Simulation summary

Compound & Case & Method & Remark & Result \\
\hline
amorphous InGaZnO$_4$ with 6.9 OH groups/nm² & surface Ga atom (bonded to 4 O, and to N of the adsorbate; 2.3 Å below the adsorbate-free surface's top heavy atom) beside intact adsorbed aniline, coverage = 0.86/nm2 & HSE06 ΔSCF on r2SCAN+rVV10 geometries & its lab check passed, but had no case like this; one small patch, and a learned potential made the glass; the surface is metastable, as it has a lower form; its calibration, in a metal, may not carry over & core-level Ga 2p3/2 binding energy (from the vacuum level of the adsorbate-free surface, calibrated to one measured line) 1122.35 eV \\
β-Si3N4(0001) with 6.0 NH2 and 6.0 NH per nm² & Ga atom (in CH5GaN; bonded to N and C, and to 2 N of the surface) of the adsorbed product of the step N-GaMe2* + NH3 → N-GaMe(NH2)* + CH4 (earlier: GaMe3 binds at N-H and loses Me as CH4), coverage 0.67 per nm² & r2SCAN ΔSCF on r2SCAN+rVV10 geometries & its lab check passed, but had no case like this; its calibration, in a metal, may not carry over; the product may have lower forms & core-level Ga 2p3/2 binding energy (from the vacuum level of the adsorbate-free surface, calibrated to one measured line) 1120.74 eV \\
fluorinated β-Ga2O3(010), with 2.9 terminal F and 8.7 bridging F per nm² & surface Ga atom (bonded to 2 O and 3 F; 1.2 Å below the surface's top heavy atom; one of 4 alike) & r2SCAN ΔSCF on r2SCAN+rVV10 geometries & its lab check passed, but had no case like this; the surface is metastable, as it has a lower form; its calibration, in a metal, may not carry over & core-level Ga 2p3/2 binding energy (from the vacuum level, calibrated to one measured line) 1125.61 eV \\
bare NiAl(110) & Ga atom (in C2H6Ga; bonded to 2 C, and to 2 Ni of the surface) of reacted GaMe3 (split into C2H6Ga (on Ni) and CH3 (on Al and Ni)), coverage 1.08 per nm² & PBEsol ΔSCF on r2SCAN+rVV10 geometries & its lab check passed, but had no case like this; its calibration, in a metal, may not carry over; other products may be lower & core-level Ga 2p3/2 binding energy (from the Fermi level, calibrated to one measured line) 1116.14 eV \\
GaN(0001), with three F for every four top Ga atoms & surface Ga atom (bonded to F and 3 N; 1.7 Å below the surface's top heavy atom; one of 3 alike) & PBEsol ΔSCF on r2SCAN+rVV10 geometries & its lab check passed, but had no case like this; the slab has an unscreened polarization field; its calibration, in a metal, may not carry over & core-level Ga 2p3/2 binding energy (from the vacuum level, calibrated to one measured line) 1123.84 eV \\
GaAs(100)-(2×2), ending in As-S pairs & surface Ga atom (bonded to 3 As and S; 1.5 Å below the surface's top heavy atom; one of 8 alike) & PBEsol ΔSCF on r2SCAN+rVV10 geometries & its lab check passed, but had no case like this; its calibration, in a metal, may not carry over & core-level Ga 2p3/2 binding energy (from the vacuum level, calibrated to one measured line) 1122.02 eV \\
hydroxylated (0001) surface of α-Al$_2$O$_3$ with a bridging OH density of 15.3 nm⁻² & Ga atom (in C2H6Ga; bonded to 2 C, and to 2 O of the surface) of the adsorbed product of the step O-H* + GaMe3 → O-GaMe2* + CH4, coverage = 0.73/nm2 & HSE06 ΔSCF on r2SCAN+rVV10 geometries & its lab check passed, but had no case like this; its calibration, in a metal, may not carry over; the product may have lower forms & core-level Ga 2p3/2 binding energy (from the vacuum level of the adsorbate-free surface, calibrated to one measured line) 1121.34 eV \\
amorphous SiO$_2$ with 4.1 OH groups/nm² & Ga atom (in CH3Ga; bonded to C, and to 2 O of the surface) of the adsorbed product of the step O-H* + O-GaMe2* → (O)2GaMe* + CH4 (earlier: GaMe3 binds at O-H and loses Me as CH4), coverage = 0.69/nm2 & HSE06 ΔSCF on r2SCAN+rVV10 geometries & its lab check passed, but had no case like this; one small patch, and a learned potential made the glass; the surface is metastable, as it has a lower form; its calibration, in a metal, may not carry over; the product may have lower forms & core-level Ga 2p3/2 binding energy (from the vacuum level of the adsorbate-free surface, calibrated to one measured line) 1124.35 eV \\